We ran harmonic transition-state theory on optB88-vdW//rev-vdW-DF2 on the reaction Pt(CH3)3(Cp)* → Pt(CH3)3* + (Cp)* on Si-terminated PtSi(011) (axes b < a < c) precovered with 17.7 Pt per nm² (cell cross-section 1.58 nm^2) (remark: the same calculation in rev-vdW-DF2 missed its lab check on clean surfaces' barriers; an adsorbed state may be short-lived; the barrier may be far too high, as the path may not begin at the reactant's lowest pose; the surface itself rearranges; may be too fast, as any rise to the separated fragments isn't counted) and found that its log10 of the forward rate coefficient in s⁻¹ at 200 °C is 7.0, its log10 of the forward rate coefficient in s⁻¹ at 300 °C is 7.8 and its log10 of the forward rate coefficient in s⁻¹ at 400 °C is 8.5.
We ran harmonic transition-state theory on r2SCAN+rVV10//rev-vdW-DF2 on the reaction CHCHC* → CHC* + CH* on Si-terminated HfSi(210) (axes b < c < a) (remark: the same calculation in rev-vdW-DF2 missed its lab check on barriers) and found that its log10 of the forward rate coefficient in s⁻¹ at 200 °C is -4.2, its log10 of the forward rate coefficient in s⁻¹ at 300 °C is -1.1, its log10 of the forward rate coefficient in s⁻¹ at 400 °C is 1.2 and its log10(k$_{rev}$/s⁻¹) at 300 °C, per site at unit coverages is 3.3.